| Compound | System | Theory | Remark | Highest temperature of the ALD window (scanned from 50 to 400 °C) [°C] |
|---|---|---|---|---|
| thermal ALD of Rh on Rh(111) from Rh(CH2CHCHCH2)Cp, then CH3CH2I, then H2 | doses: 10 Pa for 2 s then 100 Pa for 10 s then 100 Pa for 10 s, with 5 s purges | a mean-field microkinetic model on RPBE//rev-vdW-DF2 (worse than guessing on published processes) | this model missed its lab check; the precursor already loosens a ligand as it lands; the model has no sink for the precursor's carbon, so any that stays limits growth; no sign that the precursor is stable; near this end, a gap in growth may be false, as a full layer can jam in the model | 75 |
| ABC-type thermal ALD of Ru on Ru(0001) (A = Ru(CO)<sub>5</sub>, B = O<sub>2</sub>, C = CH<sub>3</sub>OH) | doses: 10 Pa for 2 s then 100 Pa for 10 s then 100 Pa for 10 s, with 5 s purges | a mean-field microkinetic model on r2SCAN+rVV10//rev-vdW-DF2 (worse than guessing on published processes) | this model missed its lab check; the model has no sink for the precursor's carbon, so any that stays limits growth; no sign that the precursor is stable | 75 |